- monoclinic Fe2VBr6 [P2/m]: r2SCAN+rVV10 density 4.83 g/cm³, energy above competing phases 41 meV/atom, cohesive energy 3.48 eV/atom
- monoclinic BiMnO3 [C2/c]: r2SCAN+U density 8.30 g/cm³, energy above competing phases 22 meV/atom [measured: BiMnO3 (perovskite): density = 8.43 g/cm³ (from unit-cell volume)]
- La2RhSi3 [P6/mmm]: r2SCAN density 5.93 g/cm³, energy above competing phases -60 meV/atom, cohesive energy 5.54 eV/atom, states at Fermi level 0.35 per eV per atom
- rhombohedral Gd2Cu4Ga5P9 [R3m]: r2SCAN density 5.27 g/cm³, energy above competing phases 70 meV/atom, cohesive energy 4.01 eV/atom, states at Fermi level 0.15 per eV per atom
- orthorhombic GdCrNiB6 [Imm2]: r2SCAN density 6.71 g/cm³, energy above competing phases 52 meV/atom, cohesive energy 5.95 eV/atom, states at Fermi level 0.22 per eV per atom
- orthorhombic LuFe2Ge2 [Pbcm]: r2SCAN density 9.40 g/cm³, energy above competing phases 75 meV/atom, cohesive energy 4.63 eV/atom, states at Fermi level 0.04 per eV per atom
- layered LiCoO2 [R-3m]: r2SCAN density 5.12 g/cm³, energy above competing phases -56 meV/atom, cohesive energy 4.75 eV/atom [measured: density = 5010 kg/m³ (298 K)]
- BiAsTe3 [C2/m]: r2SCAN+D4 density 6.84 g/cm³, energy above competing phases 31 meV/atom
- trigonal Cs2NaFeF6 [P-3m1]: r2SCAN+U density 3.96 g/cm³, energy above competing phases 50 meV/atom
- rhombohedral Li5BiI2 [R3m]: r2SCAN+rVV10 density 3.76 g/cm³, cohesive energy 2.64 eV/atom
- Na3CrCl6 [P-31c]: r2SCAN+U density 2.30 g/cm³, energy above competing phases 2 meV/atom
- triclinic CuTiF6 [P-1]: r2SCAN density 3.70 g/cm³, energy above competing phases -24 meV/atom, cohesive energy 4.71 eV/atom